We ran r2SCAN+rVV10 on the Ni (111)/zircon-structured HfSiO4 (101) interface and found that its interlayer distance at the interface is 2.09 Å.

We ran r2SCAN+rVV10 on the Au (111)/matlockite-structured LaOCl (001) interface and found that its interlayer distance at the interface is 3.15 Å.